First-principles data

crystal; case; functional; remark; E_t − E_v (+2/+1), a-In2O3 [eV]
Sn on In's site near the interface of amorphous HfO2 on amorphous In2O3; 3.0 Å into the amorphous In2O3 from interface 1; TASK; "one site in one model; a metastable level in HSE06; the glass itself may hold the carrier; includes a wider rearrangement of the stack; the same calculation in HSE06 missed its lab check"; 0.13